When the band of the Si-C stretch of CH2 bonded to C and Si (mixed with the skeletal bend at Si bonded to C, two Cl and O; symmetric Si-O stretch of O bonded to two Si; one mode per cell) at the reacting site after the step O-H* + Si(nPr)Cl3 → O-Si(nPr)Cl2* + HCl on α-cristobalite SiO2(101) with 4.9 single silanols per nm² (1.6 nm² cell) is calculated with DFT-PBEsol (remark: not checked against measurements; the product may have lower forms), the IIR per cell (E ⊥ surface) is 0.4 km/mol.
When the band of the Ge-H stretch of GeH bonded to Ge and two Si (one mode per cell) at the reacting site before the step GeH3* → GeH* + H2(g) (at two bonded surface atoms (Ge-GeH3 and Ge-H)) on otherwise H-saturated Si(110) surface (in-plane cell area of 1.3 nm²) is calculated with DFT-PBEsol (remark: not checked against measurements), the IIR per cell (E ⊥ surface) is 8.4 km/mol.